Computed values

| crystal | space group | case | theory | remark | result |
|---|---|---|---|---|---|
| Nb-W-Al compound NbWAl10 | P312 | V_Al[0] (site 4 of 5), 36-atom supercell | GGA-PBE | doubtful: the average over energy may be far from the value at the Fermi level itself, and can even change the other way | density of states within about 0.4 eV of the Fermi level 0.436 states/eV per atom |
| Ge2 Se1 Sn1 Te2 | P1 | - | SevenNet-l3i5 (machine-learned potential) | - | formation energy -0.20 eV/atom |
| Ag1 As1 I1 In1(11-20) | R3m | 8.6 Å thick | HSE | - | electron affinity 3.67 eV |
| C1 Cr1 Mo1 N1(11-20) | P3m1 | 8.4 Å thick | GGA-PBE | doubtful | work function 4.23 eV |
| beta-tin(IV) nitride(0001) | - | 8.6 Å thick | GGA-PBE | doubtful: it includes the strain energy of another functional's geometry | surface energy 1.54 J/m2 |
| TiVO4 | Pmn21 | (100) surface, 5.6 Å film | PBE+U | - | net magnetic moment 0.17 μB/atom |
| K3NaTeSO8 | P3m1 | - | GGA-PBEsol | - | density 3.151 g/cm³; mean distance to the nearest neighbour 1.928 Å; lattice constant a 5.884 Å; lattice constant c 7.523 Å; mean distance from S to its 4 nearest neighbours 1.495 Å; mean distance from Te to its 4 nearest neighbours 1.828 Å |
| S2 Te2 Ti1 W1 | P-6m2 | - | PBE+D3(BJ) | - | lattice constant a 3.260 Å; lattice constant c 13.42 Å |
| Mo3SeS5 | Cm | sheet, 2 layers | SCAN | doubtful | electron affinity 4.07 eV |
| Ca-Mg-Y compound CaMg4Y | F-43m | Mn_Mg, 1 in every 16 substituted | GGA-PBEsol | doubtful | net spin moment of the cell 4.036 μB |
| testibiopalladite (PdSbTe) | - | - | r²SCAN | doubtful: it includes the strain energy of another functional's geometry | formation energy -0.38 eV/atom |
| hafnium zirconium niobium sulfide (Hf2ZrNb2S10) | - | atomically thin sheet | GGA-PBEsol | - | lattice constant a 3.487 Å; lattice constant b 30.25 Å; height between the outermost atoms 3.107 Å |
| B2 RuTi | Pm-3m | (110) surface, 10.9 Å film | revPBE | - | work function 4.31 eV |
| ordered InAl0.5Ga0.5O3 | R3 | - | DFT-LDA | doubtful: it includes the strain energy of another functional's geometry | energy of mixing from InAlO3 and InGaO3 in the R3 structure 13.92 meV/atom |
| Ta-Re-Ru compound Ta2ReRu | Fm-3m | (110) surface plane, 6.8 Å thick | GGA-PBEsol | doubtful: it includes the strain energy of another functional's geometry | surface energy 2.94 J/m2 |
| Mo2S3Se | P-6m2 | Cl substituting for Se, 1 in 6 | rev-vdW-DF2 | doubtful | lattice constant c 24.97 Å |